Computed values

compound; space group; method; result
alpha-BiB₃O₆; -; r2SCAN with spin-orbit coupling; "CB-edge spin splitting Δc from r2SCAN 133 meV; linear spin-splitting coefficient at the conduction band minimum (r2SCAN) 0.63 eV Å; relative weight of the Rashba component in the r2SCAN conduction-band-edge spin texture 15 %; r²SCAN single-axis weight of the spin polarisation at the bottom of the conduction band 56 %; r2SCAN overall share of conduction-band-edge spins along a single axis 54 %; valley splitting at the valence band maximum (r2SCAN) 0.000 meV"
Ga₂Te₃ (gallium telluride); Imm2; r2SCAN with spin-orbit coupling; "CB-edge spin splitting Δc from r2SCAN 33 meV; valley splitting at the valence band maximum (r2SCAN) 0.000 meV"